Computed values

r²SCAN gives Ba<sub>3</sub>SrAm<sub>2</sub>Ir<sub>2</sub>O<sub>12</sub> (P-4) a field gradient Vzz (Ir) of -3.82 ×10²¹ V/m² and a field gradient's asymmetry (Ir) of 0.64.

r²SCAN gives the Zr-Co-Au compound Zr<sub>5</sub>Co<sub>2</sub>Au (I4/mcm) a field gradient Vzz (Au) of 4.20 ×10²¹ V/m² and a field gradient's asymmetry (Au) of 0.00.

r²SCAN gives ytterbium palladium gold silicide (Yb<sub>2</sub>Pd<sub>3</sub>AuSi<sub>4</sub>) (P-4m2) a field gradient Vzz (Au) of -0.95 ×10²¹ V/m², a field gradient's asymmetry (Au) of 0.00, a quadrupole coupling size (Au) of 12.6 MHz and a highest NQR line (Au) of 6.31 MHz.

r²SCAN gives barium platinum gold oxide (Ba<sub>6</sub>PtAu<sub>2</sub>O) (P2<sub>1</sub>/c) a field gradient Vzz (Au) of 9.40 ×10²¹ V/m², a field gradient's asymmetry (Au) of 0.35, a quadrupole coupling size (Au) of 124 MHz and a highest NQR line (Au) of 63.4 MHz.

r²SCAN predicts that the W-Mn-Rh-Ir compound WMnRhIr (Pmmm) has a field gradient Vzz (W) of 2.64 ×10²¹ V/m², a field gradient's asymmetry (W) of 0.32 and a field gradient's asymmetry (Mn) of 0.04.

r²SCAN predicts that the Ti-Pt-In compound TiPtIn<sub>2</sub> (Cmcm) has a field gradient Vzz (Pt) of 21.1 ×10²¹ V/m² and a field gradient's asymmetry (Pt) of 0.46.

r²SCAN predicts that the Mg-Au-Sn compound Mg<sub>7</sub>Au<sub>2</sub>Sn (I4/mmm) has a field gradient Vzz (Au) of 0.50 ×10²¹ V/m², a field gradient's asymmetry (Au) of 0.00, a quadrupole coupling size (Au) of 6.61 MHz and a highest NQR line (Au) of 3.30 MHz.

r²SCAN predicts that Hf<sub>2</sub>ZrRhAu<sub>2</sub>Al<sub>3</sub> (Amm2) has a field gradient Vzz (Au) of -12.9 ×10²¹ V/m² and a field gradient's asymmetry (Au) of 0.21.

r²SCAN predicts that the Y-Pt-In compound Y<sub>5</sub>PtIn<sub>4</sub> (P4/mmm) has a field gradient Vzz (Pt) of 4.65 ×10²¹ V/m² and a field gradient's asymmetry (Pt) of 0.00.

r²SCAN predicts that the Fe-Pd-Pt compound FePd<sub>2</sub>Pt (P4/mmm) has a field gradient Vzz (Pt) of -5.08 ×10²¹ V/m² and a field gradient's asymmetry (Pt) of 0.00.

r²SCAN gives magnesium cadmium osmium oxide (MgCd<sub>2</sub>OsO<sub>6</sub>) (P2<sub>1</sub>/c) a field gradient Vzz (Os) of -18.3 ×10²¹ V/m², a field gradient's asymmetry (Os) of 0.47, a quadrupole coupling size (Os) of 380 MHz and a highest NQR line (Os) of 197 MHz.

r²SCAN predicts that the Sc-Ir-Ga compound Sc<sub>8</sub>IrGa<sub>3</sub> (P6<sub>3</sub>mc) has a field gradient Vzz (Ir) of 11.5 ×10²¹ V/m², a field gradient's asymmetry (Ir) of 0.00, a quadrupole coupling size (Ir) of 228 MHz and a highest NQR line (Ir) of 114 MHz.

r²SCAN gives CrNiIr2 (Pmmm) a field gradient Vzz (Ir) of 8.11 ×10²¹ V/m², a field gradient's asymmetry (Ir) of 0.01, a quadrupole coupling size (Ir) of 160 MHz and a highest NQR line (Ir) of 80.0 MHz.

r2SCAN+U+rVV10 gives rubidium nickel gold bromide (Rb<sub>2</sub>NiAuBr<sub>6</sub>) (I4/mmm) a field gradient Vzz (Au) of -0.125 ×10²¹ V/m², a field gradient's asymmetry (Au) of 0.00, a quadrupole coupling size (Au) of 1.65 MHz and a highest NQR line (Au) of 0.825 MHz.

r²SCAN gives yttrium iridium boride (YIrB) (P-6m2) a field gradient Vzz (Ir) of -7.79 ×10²¹ V/m², a field gradient's asymmetry (Ir) of 0.00, a quadrupole coupling size (Ir) of 154 MHz and a highest NQR line (Ir) of 76.8 MHz.

r²SCAN predicts that Ca<sub>4</sub>GeSb (C2/c) has a field gradient Vzz (Ge) of 13.1 ×10²¹ V/m², a field gradient's asymmetry (Ge) of 0.26, a quadrupole coupling size (Ge) of 62.0 MHz, a highest NQR line (Ge) of 10.3 MHz, a field gradient Vzz (Sb) of 7.06 ×10²¹ V/m² and a field gradient's asymmetry (Sb) of 0.71.